Computed values

[r2SCAN+rVV10] polar Pca2₁ phase of Hf0.5Zr0.5O2 with 6.25 cat.% Ge, stress-free cell, one SQS of composition Hf15Zr15Ge2O64, uniform +P to -P reversal, polar ↔ spacer layers (remark: not checked against measurements): energy offset of the reversed-polarization state from the starting state, without dopant migration = 0.1 meV per formula unit, Ps = ΔP/2 along the c axis = 44.2 μC/cm2
[GGA-PBEsol] Si-doped zinc-blende Al0.75Sc0.25N (6.25% of cation sites) with 2.08% compensating cation vacancies, zero stress, one Al32Sc12Si3N48 special quasirandom structure (SQS) (remark: not checked against measurements): total energy relative to the wurtzite structure = 86.4 meV per formula unit
[scalar-relativistic LDA] isolated neutral In–In diatomic system, lowest state identified, atoms colliding head-on, vs. initial relative kinetic energy (remark: not checked against measurements): closest-approach distance at 1000 eV = 0.719 Å, closest-approach distance at 3000 eV = 0.521 Å
[LAK on r2SCAN geometries] amorphous oxide with a metal composition of In:Ga:Zn = 1:1:2, Ga atom (bonded to 4 O at 1.82 to 1.95 Å), no defects, quench #1 (remark: such values missed their lab check; a learned potential made the glass): ⁷¹Ga QCC (C_Q) = -21.1 MHz
[harmonic transition-state theory on optB88-vdW//rev-vdW-DF2] elementary step NH2NH* + * → NH2* + NH* on W(110) (remark: the same calculation in rev-vdW-DF2 missed its lab check on barriers): base-10 logarithm of the forward reaction rate constant in s⁻¹ at 200 °C = 10.7, base-10 logarithm of the forward reaction rate constant in s⁻¹ at 300 °C = 11.2, base-10 logarithm of the forward reaction rate constant in s⁻¹ at 400 °C = 11.6, log10 kb (s⁻¹ per site, unit coverages) at 300 °C = -11.2
[r2SCAN + T-matrix and Boltzmann transport] 4H-SiC in P63mc, Pt dopant on a Si site, polytype 4H, Si h-site, defect charge -1, spin 2S = 3, no carrier-phonon scattering, N_def = 1×10²⁰ cm⁻³ (remark: this method missed its lab check on dopants that give free carriers; the defect's scattering is probably a little low; leaves out scattering by the defect's spin or reorientation): lattice thermal conductivity perpendicular to the c axis at 300 K = 141 W/(m·K), lattice contribution to the thermal conductivity in the c direction at 300 K = 126 W/(m·K)
[r2SCAN+rVV10 on rescaled r2SCAN geometries] Ni3Al in Pm-3m, boron trapped by the aluminum vacancy, B in 8-fold Ni coordination (remark: not checked against measurements; run without spin, though r2SCAN would give the crystal moments): binding energy of interstitial boron to the vacancy excluding ZPE (positive for attraction) = 0.63 eV, Eb(B–vacancy) for interstitial B (positive = bound, incl. r²SCAN ZPE) = 0.71 eV
[RPBE ΔSCF on r2SCAN+rVV10 geometries] Mo(110) (clean surface), surface Mo atom (bonded to 10 Mo, and to Cl of the adsorbate; 0.1 Å above the adsorbate-free surface's top heavy atom; one of 3 alike) beside intact adsorbed SiHCl3, surface concentration Γ = 0.89 nm⁻² (remark: its lab check passed, but had no case like this; at best metastable, as a reacted form is lower): Mo 3d5/2 binding energy (referenced to the Fermi level, calibrated to one measured line) = 227.71 eV, Mo 3d5/2 relative binding energy (substrate line set to zero) = -0.18 eV